Computed values

Compound, Case, Functional, Remark, Result
"bare θ-TaN(0001), ending in Ta", "ordered monolayer of the amine C6H7N (R-NH2 → RNH2*, R = phenyl), packing density 4.48 molecules/nm², 2 per supercell", rev-vdW-DF2, "a ring has leant over, and binds through its carbons", mean molecule–substrate bond count 7 per molecule; mean bond length between adsorbate C and surface Ta 2.41 angstrom; mean bond length between adsorbate N and surface Ta 2.47 angstrom
bare hexagonal La2O3(0001), "ordered monolayer of C6H6O (R-OH → RO* + H*, R = phenyl, H* on a surface anion), packing density 4.99 molecules/nm², 2 per supercell", rev-vdW-DF2, includes a rearrangement of the surface, mean molecule–substrate bond count 4 per molecule; mean bond length between adsorbate O and surface La 2.63 angstrom; mean bond length between adsorbate C and surface La 3.08 angstrom
unmodified HfO2(001) in the monoclinic phase, "ordered monolayer of the thiol C7H8S (R-SH → RS* + H*, R = benzyl, H* on a surface anion), packing density 2.53 molecules/nm², 2 per supercell", rev-vdW-DF2, includes a rearrangement of the surface, mean molecule–substrate bond count 1 per molecule; mean bond length between adsorbate S and surface Hf 2.50 angstrom
"Ge(111), with one H on each top Ge atom", "ordered monolayer of the alkene C8H8 (Ge-H* + R-CH=CH2 → Ge-CH2CH2R*, R = phenyl), 3.61 molecules per nm², 2 per cell", rev-vdW-DF2, -, mean molecule–substrate bond count 1 per molecule; mean bond length between adsorbate C and surface Ge 2.00 angstrom